Computed values

Q: What does B3LYP-D4/C-PCM with no outer waters give for the [LaF2(H2O)6]⁺ cation in water (dodecahedral, singlet)?
A: The r(La–F) is 2.309 angstrom, the shortest bond distance between lanthanum and an aqua ligand is 2.687 angstrom and the longest La–OH2 bond length is 2.726 angstrom.

Task: estimate the B3LYP-D4/C-PCM with no outer waters result for the [LaF(OH)(H2O)6]⁺ cation in water (distorted dodecahedral, singlet).
Answer: r(La–F) 2.355 angstrom, La–OOH distance 2.426 angstrom, shortest bond distance between lanthanum and an aqua ligand 2.654 angstrom and longest La–OH2 bond length 2.820 angstrom